DFT results

1. ordered Mg0.4Cd0.6S [I-4m2], (100) facet, 6.1 Å film: PBEsol electron affinity (EA) 3.85 eV
2. Fe2Nb2O7 [C2/m], (010) surface, 8.1 Å film: MVS electron affinity (EA) 3.91 eV
3. As1 Ca1 K1 [P4/nmm], (100) facet, 7.6 Å film: HSE06 electron affinity (EA) 2.51 eV
4. Br2 Cl2 Cs2 Pb1 [I4/mmm], (100) facet, 5.6 Å film: HISS electron affinity (EA) 1.69 eV
5. α-Zr2N2S, (11-20) facet, 5.4 Å film: PBEsol electron affinity (EA) 3.27 eV
6. ZnWO4 [P21/c], (010) surface, 7.0 Å film: r2SCAN electron affinity (EA) 5.16 eV
7. B1 Ge1 Na1 O4 [I-4], (100) facet, 9.6 Å film: PBEsol electron affinity (EA) 4.32 eV
8. scheelite-type sodium perrhenate, (001) facet, 5.8 Å film: PBEsol electron affinity (EA) 4.33 eV
9. Al2 As1 Ga1 Sb2 [Cm], (010) facet, 6.4 Å film: HSEsol electron affinity (EA) 4.77 eV
10. Hf3 S4 Se2, vanadium atom occupying a hafnium lattice site in a sheet, 1 in 12: r2SCAN electron affinity (EA) 5.87 eV
11. Pt1 Se4 Te1, point defect Pt_Se^0 (next to 2 Pt and 1 Te) in a sheet, 36-atom cell: SG4 (remark: doubtful) electron affinity (EA) 4.47 eV
12. Al4 N1 P3 [R3m], (11-20) facet, 7.4 Å film: PBEsol electron affinity (EA) 4.16 eV
13. Br6 Cd1 Mn2 [C2/m], nanosheet, 2 layers: TM electron affinity (EA) 4.15 eV
14. Cs1 S2 Tm1 [R-3m], (11-20) facet, 4.0 Å film: HSE06 electron affinity (EA) 2.15 eV
15. ordered Sr0.8Ca0.2S [I4/mmm], (100) facet, 8.4 Å film: HSE06 electron affinity (EA) 1.73 eV
16. Cd2 S2 Se1 Sn1 [P3m1], (11-20) facet, 4.0 Å film: SOGGA electron affinity (EA) 3.38 eV
17. Cl5 Cs2 Ir1 O1 [Cmcm], (001) facet, 12.9 Å film: HSE06 electron affinity (EA) 4.58 eV
18. ordered AlP0.5As0.5 [Pmn21], (100) facet, 9.8 Å film: LDA electron affinity (EA) 4.10 eV
19. In3Al2P5 [C2/m], (010) surface, 3.7 Å film: PBEsol electron affinity (EA) 4.67 eV
20. B2 Ba2 Ca1 S6 [C2/m], (100) facet, 14.9 Å film: HSE06 electron affinity (EA) 1.86 eV
21. chalcopyrite CuBSe2 [I-42d], (110) facet, 3.7 Å film: LDA electron affinity (EA) 4.02 eV
22. Ga1 In1 P1 Sb1 [P3m1], (11-20) facet, 8.4 Å film: r2SCAN electron affinity (EA) 3.84 eV
23. Si3Ge2Sn [I-4m2], (100) surface, 6.0 Å film, hydrogen-capped: HISS electron affinity (EA) 3.10 eV
24. In1 Sb1 Se3, nanosheet: mTASK (remark: doubtful) electron affinity (EA) 3.84 eV